Simulation summary

Calculations on the 8-cation-layer free-standing (100) slab of NaCl-type AlN (Fm-3m) (2×2 cell, with 2 HF taken up on each face per 32 Å² cell) with r2SCAN+rVV10 (remark: not checked against measurements; it may have no barrier to the lower form; only metastable) yield a surface stress σ_s parallel to the 5.70 Å side of the cell (+ tensile, − compressive) of 1.12 N/m, a transverse surface stress (90° to the 5.70 Å cell axis, tensile > 0) of 1.12 N/m and an unsigned shear surface stress along the cell's 5.70 Å side of 0.00 N/m. Calculations on Si,Ce-codoped polar orthorhombic Hf0.5Zr0.5O2 (Pca2₁) with 3.12% Si and 3.12% Ce on the cation sites (stress-free, one quasi-random Hf15Zr15SiCeO64 cell, single domain, axis 1 the long one and 3 along the polarization as counted from fluorite) with DFT (PBEsol) (remark: not checked against measurements) yield a piezoelectric constant e33 of -1.29 C/m², a piezoelectric constant e31 of -1.41 C/m², a piezoelectric constant e32 of -1.54 C/m², a piezoelectric constant e15 of -0.15 C/m² and a piezoelectric constant e24 of 0.78 C/m².